DFT results

According to r2SCAN, an In atom (bonded to 5 O; 3.45 Å from the defect) at an O vacancy holding two H (charge +2; as one H on metal and a hydroxyl; the missing O was bonded to 2 In and 1 Ga; nearest metals Ga at 1.8 Å, In at 2.3 Å, In at 2.4 Å, Ga at 3.2 Å and In at 3.4 Å) in low-density amorphous structure of InGaZnO4 at 5.24 grams per cubic centimetre (remark: such values missed their lab check, which had only other elements; a learned potential made the glass) has a C_Q(¹¹⁵In) of 185 MHz and an EFG asymmetry parameter η of 0.78.